Calculated properties

Crystal	Symmetry	System	Functional	max. displacement of host atoms [angstrom]
SnPtS2Se2	Pm	neutral Pt interstitial, 24-atom cell	PBE+D3(BJ)	0.508